First-principles data

ceria (CeO2) in Fm-3m, interstitial Ar / DD-RSH-CAM (remark: the guest may have taken a host atom's site; this charge state isn't settled) / nearest-neighbour Ar–O distance, charge state +2 2.54 Å